Calculated properties

| Crystal | Symmetry | System | Method | Remark | Result |
|---|---|---|---|---|---|
| NaReO4 | I41/a | - | HSE06@PBE | - | calculated Eg 5.18 eV |
| Heusler InNi2Mn | - | neutral vacant Mn site (VMn), periodic cell with 32 atoms | PBE | - | mean outward displacement of first-shell atoms from the defect site 0.046 Å; largest host-atom relaxation distance 0.053 Å |
| Co4NbTi | F-43m, #216 | Hf on the Nb site (HfNb), substitution level 1/4 | optB88-vdW | doubtful | cell spin magnetic moment 0.046 μ_B; maximum local spin moment 0.004 μ_B |
| Al2BP3 | I-4m2 | (100) surface, 3.6 Å film | PBE+D3 | - | ionization potential 5.55 eV |
| Zr2HfS6 | P-3m1, #164 | Bi on the Hf site (BiHf), substitution level 1/4 | LDA | doubtful: it includes the strain energy of another functional's geometry | ΔE_sub 5.01 eV |
| OsCo5 | R32, #155 | - | PBEsol | - | electronic DOS in a window of about ±0.4 eV centered on the Fermi energy 1.295 states/eV per atom; spin polarisation of the electronic states near the Fermi level -8.00 %; maximum local spin moment 1.148 μ_B; orientationally averaged unscreened plasma frequency 4.308 eV; intraband plasma frequency ωp (E ∥ ab) 4.002 eV; Drude plasma frequency for light polarized along c 4.863 eV |
| Rb2S3 | Cmc21, #36 | (100) surface plane, d_slab = 7.6 Å | PET-OMAD-S (machine-learned potential) | - | γ_surf 0.21 J/m² |
| ZnMgGe2O6 | R3, #146 | N on the O site (NO) (3-fold site), substitution level 1/24 | PW91 | - | cell spin magnetic moment 1 μ_B; maximum local spin moment 0.784 μ_B |